{"compound": "alpha-Al2O3", "system": "Si_Al–Ge_Al complex, charge 0", "method": "r2SCAN meta-GGA", "remark": "such values missed their lab check, which had only other elements", "initial-state Al 2p core-level shift (CLS) in binding energy vs. pristine bulk, mean over 2 atoms 2.8 Å from the defect centre [eV]": 0.04, "initial-state Al 2p core-level shift (CLS) in binding energy vs. pristine bulk, mean over 3 atoms 3.0 Å from the defect centre [eV]": -0.02}
{"compound": "bulk Co", "space_group": "P63/mmc", "system": "etch reaction Co(s) + 2 HCl(g) + TMEDA(g) → CoCl2(TMEDA)(g) + H2(g) (TMEDA = tetramethylethylenediamine)", "method": "rev-vdW-DF2//r2SCAN+rVV10", "remark": "only r2SCAN+rVV10 has a lab check's verdict", "overall reaction energy per atom removed [eV]": -0.60}
{"compound": "diamond cubic Si", "space_group": "Fd-3m", "system": "interstitial As, net spin 1 μB at charge 0 and 0 μB at charge -1", "method": "HSE06 hybrid DFT", "remark": "such values missed their lab check", "Franck–Condon shift dFC in charge state 0, from the geometry of charge state -1 [eV]": 0.15, "Franck–Condon shift dFC in charge state -1, from the geometry of charge state 0 [eV]": 0.11}
{"compound": "H_O (one H on an O site) in amorphous In-Ga-Zn oxide with In:Ga:Zn = 5:1:6", "system": "charge +1, with H bonded to In at 1.80 Å, Zn at 1.90 Å, and 2.42 Å from the nearest O", "method": "r2SCAN meta-GGA", "remark": "a learned potential made the glass; this method's wavenumbers just missed their lab check", "highest hydrogen mode frequency, harmonic [cm-1]": 1595, "net Bader charge of H [e]": -0.41}
{"compound": "orthorhombic NiSi", "space_group": "Pnma, orthorhombic", "system": "MnP-type structure, axes b < a < c, in compression along [100], other stresses relaxed", "method": "r2SCAN meta-GGA", "length of the most stretched Ni–Ni bond at 0% compressive strain [Å]": 2.686, "length of the most stretched Ni–Ni bond at 0.8% compressive strain [Å]": 2.693, "length of the most stretched Ni–Ni bond at 2% compressive strain [Å]": 2.704, "length of the most stretched Ni–Ni bond at 4% compressive strain [Å]": 2.728, "length of the most stretched Ni–Ni bond at 6% compressive strain [Å]": 2.751, "length of the most stretched Ni–Ni bond at 8% compressive strain [Å]": 2.774}
{"compound": "the reactant complex of the gas-phase oxidative addition Rh(C2H4)(acac) + H2O → RhH(C2H4)(acac)(OH)", "system": "singlet; acac: acetylacetonate", "method": "ωB97X-D3(BJ)", "r_O–H (bond cleaved in the reaction) [Å]": 0.97, "O-H MBO (bond broken on reaction)": 0.95, "Rh–O distance (bond formed in the reaction) [Å]": 2.15, "Mayer bond order of the Rh–O bond formed in the reaction": 0.38, "Rh–H distance (bond formed in the reaction) [Å]": 2.47, "Mayer bond order of the Rh–H bond formed in the reaction": 0.00}
{"compound": "Hf0.5Zr0.5O2:Ge (Pca2₁, Ge on 9.38% of cation sites)", "system": "stress-free, one quasi-random Zr15Hf14Ge3O64 cell, uniform polarization reversal with oxygen crossing the cation planes, through Pbcm", "method": "HSE06 on r2SCAN+rVV10 geometries", "theoretical Eg (at the transition state) [eV]": 5.07}
{"compound": "breakdown of COH already adsorbed on rhodium (211) into OH* and adsorbed C", "method": "optB88-vdW//rev-vdW-DF2", "remark": "not checked against measurements", "reaction energy at infinite separation of the adsorbed species [eV]": -0.49}
{"compound": "amorphous SiO2 with 4.1 OH/nm²", "system": "bis(diethylamino)silane adsorbed on a full inhibitor layer of (dimethylamino)trimethylsilane (bound by SiMe3(NMe2) + H* → SiC3H9* + C2H7N; 2.8 per nm²), less one molecule per cell,, 1.45 nm² cell", "method": "transition-state theory on HSE06-D3(BJ)//r2SCAN+rVV10", "remark": "not checked against measurements; one patch of a glass that a learned potential made; the slab has a lower form; with estimated vibrations", "log10 of the molecular desorption rate constant in s⁻¹ at 150 °C": 11.3, "log10 of the molecular desorption rate constant in s⁻¹ at 250 °C": 12.8}
{"compound": "Hf0.5Zr0.5O2:Tb (Pca2₁, 12.5% cation-site substitution, 3.12% of O sites vacant for charge balance)", "system": "stress-free, one quasi-random Hf14Zr14Tb4O62 cell, single domain, axis 1 the long one and 3 along the polarization as counted from fluorite", "method": "GGA-PBEsol", "remark": "not checked against measurements", "piezoelectric constant e31 [C m⁻²]": 0.09, "piezoelectric constant e32 [C m⁻²]": -1.04, "piezoelectric constant e15 [C m⁻²]": 0.24, "piezoelectric constant e24 [C m⁻²]": 0.77}
{"compound": "decomposition of surface-bound H2 to 2 surface-bound hydrogen atoms on Ir(111) already carrying 15.5 Zn per nm²", "system": "1.03 nm² cell", "method": "r2SCAN+rVV10//rev-vdW-DF2", "remark": "the same calculation in rev-vdW-DF2 missed its lab check on clean surfaces' barriers; only an estimate, as no saddle converged", "reaction barrier measured from the adsorbed reactant [eV]": 1.34, "activation energy of the reverse reaction from the separately adsorbed products [eV]": 0.74, "apparent activation barrier, referenced to the gas-phase reactant [eV]": 1.31}
{"compound": "gas-phase reaction cyclo[C(CH2CH3)(SiCl3)CHCHCHCH] → cyclo[C(SiCl3)CHCHCHCH] + C2H5", "method": "a collision-limit estimate on r2SCAN-D4//PBE0-D3(BJ) with Lindemann falloff", "remark": "not checked against measurements", "log10 of the upper-bound rate coefficient in s⁻¹ (300 °C, 100 Pa N2 buffer gas)": -2.2}